Calculated properties

With r2SCAN+U, we obtain for monoclinic vanadium oxide (VO) (C2/m, No. 12) a shear modulus of 109 GPa and a Young's modulus of 269 GPa.

With r2SCAN, we obtain for hexagonal WSi<sub>2</sub>N<sub>4</sub> (P6<sub>3</sub>/mmc, No. 194) a shear modulus of 82 GPa and a Young's modulus of 197 GPa.

With r2SCAN+rVV10, we obtain for Sc3Al3C2O5 (P63/mmc) a shear modulus of 124 GPa and a Young's modulus of 309 GPa.

With r2SCAN, we obtain for tetragonal CrB (I4<sub>1</sub>/amd, No. 141) a shear modulus of 244 GPa and a Young's modulus of 562 GPa.

With r2SCAN, we obtain for rhombohedral RbB<sub>2</sub>AsO<sub>6</sub> (R-3, No. 148) a shear modulus of 45 GPa and a Young's modulus of 112 GPa.

Calculations on trigonal potassium zirconium nitride (KZr<sub>11</sub>N<sub>12</sub>) (P-3m1, No. 164) with r2SCAN yield a shear modulus of 124 GPa and a Young's modulus of 311 GPa.

With r2SCAN, we obtain for monoclinic silver indium aluminum telluride (Ag<sub>2</sub>InAlTe<sub>4</sub>) (Pc, No. 7) a shear modulus of 15 GPa and a Young's modulus of 41 GPa.

Calculations on Pb2HfTiO6 (R3) with r2SCAN yield a shear modulus of 34 GPa and a Young's modulus of 92 GPa.

Calculations on rhombohedral molybdenum rhenium silicide (MoRe<sub>3</sub>Si<sub>4</sub>) (R3, No. 146) with r2SCAN yield a shear modulus of 122 GPa and a Young's modulus of 315 GPa.

Calculations on orthorhombic barium copper tungsten oxide (Ba<sub>2</sub>CuWO<sub>6</sub>) (Cmc2<sub>1</sub>, No. 36) with r2SCAN+U yield a shear modulus of 53.6 GPa and a Young's modulus of 137 GPa.

Calculations on monoclinic titanium beryllium silicide (Ti<sub>4</sub>Be<sub>5</sub>Si<sub>3</sub>) (P2, No. 3) with r2SCAN yield a shear modulus of 150 GPa and a Young's modulus of 340 GPa.

Calculations on YTiRuO6 (P312) with r2SCAN yield a shear modulus of 73 GPa and a Young's modulus of 191 GPa.